Simulation summary

Within DFT-PBE, Mg3CdZn2O6 in No. 156 (under biaxial strain of -2% in the (0001) plane) is found to have an energy relative to the unstrained cell of 6.009 meV/atom and a mean in-plane stress, positive in tension of -3.725 GPa. Within DFT-PBEsol, InGaAl2P4 in Pmm2 is found to have a computed smallest direct gap of 1.520 eV. Within DFT-PBE, SrSc2ZrO6 in No. 155 is found to have a density of 4.665 g/cm³, a mean distance to the nearest neighbour of 2.055 Å, a lattice constant a of 5.672 Å, a lattice constant c of 13.98 Å and a mean distance from the Zr site to its 3 nearest neighbours of 2.004 Å. ordered CuAl0.25Ga0.75O2 in No. 164 (ε_biax = +2.4% in the (0001) plane, all other strains zero) was studied in DFT-PBE, where its mean distance to the nearest neighbour equals 1.922 Å, its shortest distance from Ga to its first shell of neighbours equals 2.038 Å and its longest distance from Ga to its first shell of neighbours equals 2.038 Å. Within DFT-PBE, RhCu3Al8 in No. 5 is found to have a volume of 15.2 Å³/atom. Within DFT (r2SCAN), Ga3Al3As5Sb in No. 8 is found to have a mean electron effective mass of 0.12 m_e. RuCo2Cu in No. 8 (under biaxial strain of +3% in the (100) plane) was studied in DFT-PBE (remark: doubtful), where its density of states within about 0.2 eV of the Fermi level equals 1.244 states/eV per atom and its mean in-plane stress, positive in tension equals 10.98 GPa. CSi7 in No. 38 (under biaxial strain of +2.4% in the (100) plane) was studied in DFT (r2SCAN), where its density of states within about 0.2 eV of the Fermi level equals 0.056 states/eV per atom and its mean in-plane stress, positive in tension equals 5.823 GPa.